Crystal; Symmetry; Theory; Remark; Result
TiNbC2; R-3m; AM05; -; E_form -0.8 eV/atom
Al6P3AsSb2; P3m1; PET-MAD-S 1.6 (machine-learned potential); without LO-TO splitting; highest optical phonon frequency at Γ 453 1/cm